Simulation summary

crystal	space group	case	functional	remark	energy of substitution [eV]
AgCaAsO4	I-4	Ca-site Sr, substituted fraction x = 1/4	r²SCAN	-	0.10
CoMn2Si	Pmmm	Si-site Ge, substituted fraction x = 1/8	GGA-PBEsol	-	0.94
HfS3	P21/m	Lu substituting for Hf, 1 in 8	r2SCAN+D3(BJ)	-	0.61
Al2Zr3	P4_2/mnm	Zr-site Ti (site 2 of 3), substituted fraction x = 1/24	HSE	doubtful: it includes the strain energy of another functional's geometry	0.49
TlCdZrF7	Cmcm	In substituting for Cd, 1 in 4	r²SCAN	-	1.21
AlGaO3	Cm	Ga-site Hg (site 2 of 3), substituted fraction x = 1/9	r²SCAN	-	5.50
RuTi2	I4/mmm	Ti-site Mo, substituted fraction x = 1/18	HSE	-	0.26
Sn2Pb3S2Se3	R3m	S-site Te (next to 6 Pb), substituted fraction x = 1/8	r2SCAN+SOC	-	0.52
CN	Pnnm	Ga substituting for C, 1 in 32	MACE-MPA-0 (machine-learned potential)	-	1.45
AgInTe2	I-42d	Sb substituting for In, 1 in 10	r²SCAN	-	1.78
WAl4	Cm	Sn substituting for W (11-fold site), 1 in 6	N12	doubtful: it includes the strain energy of another functional's geometry	2.11
Nb3TiC2P2	P3m1	P-site Bi (next to 3 Nb and 3 Ti), substituted fraction x = 1/8	BEEF-vdW	doubtful: it includes the strain energy of another functional's geometry	3.53